Computed values

HSE run on WO3 (tungsten trioxide) [Pbcm], uniaxial ε_[100] = +1.5%, ε⊥ = 0 finished: calculated energy gap = 2.7 eV [observed: unstrained WO3 (P21/c): band gap = 2.76 eV]
HISS run on TaWAl [Fmm2] finished: average DOS within approximately ±0.2 eV of the Fermi level = 0.264 states/eV per atom
GGA-PBEsol run on Au1 Zn2 Zr3 [P4mm] finished: formation energy per atom = -0.3 eV atom⁻¹
rev-vdW-DF2+SOC run on K2 Ni1 O2 Se2 Sr2 [I4/mmm] finished: magnetic moment per atom = 0.1 Bohr magnetons per atom
GGA-PBEsol run on F2 H1 Na1 [P6_3/mmc] finished: lowest zone-center optical phonon frequency (negative if imaginary) = 39.54 cm⁻¹, direction-averaged optical dielectric constant = 1.728, mean long-wavelength refractive index = 1.315, optical birefringence (extraordinary minus ordinary) = 0.075 [observed: F2 H1 Na1 (R-3m): refractive index = 1.33 (single crystal, at 589 nm, along c)]
r²SCAN run on Al5 As3 In1 Sb3 [P3m1] finished: lowest zone-center optical phonon frequency (negative if imaginary) = 34.69 cm⁻¹
PBEsol+D3 run on Ga1 Si1 Sn1 Sr2 [Pm] finished: formation energy per atom = -0.5 eV atom⁻¹
GGA-PBEsol run on Nb3 W1 [Pm-3n] finished: lowest zone-center optical phonon frequency (negative if imaginary) = 102.7 cm⁻¹